Calculated properties

HSE06 run on skutterudite Ir2Sn3Te3 finished: calculated energy band gap = 1.14 eV
r²SCAN+rVV10 run on thallium iodide (TlI3) (space group Pnma) finished: theoretical density = 6.16 g/cm^3, cohesive energy = 2.06 eV atom⁻¹